Calculated properties

DFT-PBE run on AuInSeTe (space group R3m) finished: average DOS within approximately ±0.4 eV of the Fermi level = 0.259 states/eV per atom
rVV10 run on hexagonal NbSe4W (space group #187) finished: average DOS within approximately ±0.4 eV of the Fermi level = 0.415 states/eV per atom